DFT results

The reaction Mg-O + NH3 → Mg-NH2 + H-O of one molecule with one Mg-O bond in MgSiO3 in non-crystalline form (typical Mg–O bond of 2.09 Å, with 5 O around the attacked Mg and 1 Si plus 3 Mg on the leaving O, at angles of 91°, 95° and 104° to the bond, after reaction) was studied in r2SCAN+rVV10 (remark: a learned potential made the glass; other bonds change too), where its Bader charge of the attacked Mg equals 1.68 e, its Bader charge of the leaving O equals -1.51 e, its Bader charge of the molecule's N equals -1.55 e and its Bader charge of the transferred H equals 0.65 e. The reaction Mg-O + NH3 → Mg-NH2 + H-O of one molecule with one Mg-O bond in CaMgSi2O6 in non-crystalline form (at one 2.19 Å bond picked as typical, with the attacked Mg bonded to 6 O, and the leaving O to 1 Si, 2 Mg and 1 Ca at angles of 93°, 113° and 138° to the bond, in the product) was studied in r2SCAN+rVV10 (remark: a learned potential made the glass; other bonds change too), where its Bader charge of the attacked Mg equals 1.68 e, its Bader charge of the leaving O equals -1.52 e, its Bader charge of the molecule's N equals -1.61 e and its Bader charge of the transferred H equals 0.64 e.